Simulation summary

Hf2Zr2Hg2C3 (P-3m1) was studied in r²SCAN, where its ΔEf equals -0.8 eV per atom.